ThBiSe in P4/nmm was studied in PBEsol+SOC (remark: doubtful: it includes the strain energy of another functional's geometry), where its E<sub>f</sub> equals -1.08 eV/atom.